Calculated properties

r²SCAN ΔSCF on r²SCAN+rVV10 geometries run on (101)-oriented α-cristobalite SiO2 with a single-silanol surface concentration of 4.9 × 10¹⁴ cm⁻², N atom (in Cl2H2MoNO; bonded to 2 H and Mo; donating an H bond to O) of the adsorbed product of the step O-MoOCl3* + NH3 → O-MoOCl2(NH2)* + HCl (earlier: MoOCl4 binds at O-H and loses Cl as HCl), adsorbed at an areal density of 0.61/nm² (remark: its lab check passed, but had no case like this; the product may have lower forms; less sure, as electrons probably drifted into a level that the hole pulls down) finished: N 1s XPS binding energy referred to the vacuum level of the surface before adsorption and calibrated to a single measured peak = 404.32 eV
r²SCAN ΔSCF on r²SCAN+rVV10 geometries run on amorphous HfO2 surface at a coverage of 6.7 OH per nm², N atom (bonded to 2 C and Zr; one of 2 alike) of intact adsorbed Zr(NMe2)4, adsorbed at an areal density of 0.84/nm² (remark: its lab check passed, but had no case like this; one small patch, and a learned potential made the glass; at best metastable, as a reacted form is lower; a bond of the surface opens) finished: N 1s XPS binding energy referred to the vacuum level of the surface before adsorption and calibrated to a single measured peak = 402.15 eV
PBEsol ΔSCF on r²SCAN+rVV10 geometries run on Si(100)-2×1 surface saturated with H–Si–Si–OH dimers, all oriented the same way within a row, N atom (bonded to 2 C and Ta; N-C 1.45 Å, N-Ta 2.06 Å; one of 4 alike) of intact adsorbed Ta(NMe2)5, adsorbed at an areal density of 0.85/nm² (remark: its lab check passed, but had no case like this) finished: N 1s XPS binding energy referred to the vacuum level of the surface before adsorption and calibrated to a single measured peak = 402.12 eV
r²SCAN ΔSCF on r²SCAN+rVV10 geometries run on β-Si3N4(0001) with 6.0 NH2 and 6.0 NH per nm², surface N atom (bonded to H and Si, and to Si of the adsorbate; donating an H bond to N; level with the adsorbate-free surface's top heavy atom) beside the adsorbed product of the step N-H* + SiH2(NHtBu)2 → N-SiH2(NHtBu)* + tBuNH2, coverage 0.67 per nm² (remark: its lab check passed, but had no case like this; the product may have lower forms) finished: N 1s XPS binding energy referred to the vacuum level of the surface before adsorption and calibrated to a single measured peak = 401.38 eV, N 1s chemical shift referenced to the substrate's own N 1s line = 0.96 eV, N 1s CLS in the initial-state approximation, relative to the substrate peak = 0.51 eV, screening component of the substrate-referenced nitrogen 1s binding-energy shift = 0.45 eV
r²SCAN ΔSCF on r²SCAN+rVV10 geometries run on pristine RuAl(110), N atom (bonded to 3 C and Al) of intact adsorbed AlH3(NMe3), adsorbed at an areal density of 1.00/nm² (remark: its lab check passed, but had no case like this; partly dissociated, with a bond stretched by over 18%; the hole is probably overscreened in this small cell) finished: binding energy Eb of the nitrogen 1s level with respect to the Fermi energy after calibration to one experimental line = 401.06 eV
RPBE ΔSCF on r²SCAN+rVV10 geometries run on adsorbate-free Ru (0001) facet, N atom (bonded to N, and to 3 Ru of the surface) of intact adsorbed N2O, adsorbed at an areal density of 0.99/nm² (remark: at best metastable, as a reacted form is lower) finished: binding energy Eb of the nitrogen 1s level with respect to the Fermi energy after calibration to one experimental line = 398.21 eV
PBEsol ΔSCF on r²SCAN+rVV10 geometries run on adsorbate-free Co (0001) facet, N atom (in C2H6N; bonded to 2 C, and to 2 Co of the surface) of the adsorbed product of the step SiMe3* → SiMe2* + Me* (earlier: SiMe3(NMe2) dissociates at its bond to NMe2), adsorbed at an areal density of 1.19/nm² (remark: its lab check passed, but had no case like this; the product may have lower forms) finished: binding energy Eb of the nitrogen 1s level with respect to the Fermi energy after calibration to one experimental line = 398.19 eV
PBEsol ΔSCF on r²SCAN+rVV10 geometries run on pristine AlN(10-10), N atom (bonded to H and 2 C, and to Al of the surface; donating an H bond to N) of intact adsorbed HNMe2, adsorbed at an areal density of 1.08/nm² (remark: its lab check passed, but had no case like this) finished: N 1s XPS binding energy referred to the vacuum level of the surface before adsorption and calibrated to a single measured peak = 405.36 eV, N 1s chemical shift referenced to the substrate's own N 1s line = 4.00 eV